{"compound": "HfMgNa2Te4", "space_group": "P2/m, no. 10", "method": "LDA", "remark": "without LO-TO splitting", "ω_max(Γ) [cm-1]": 236}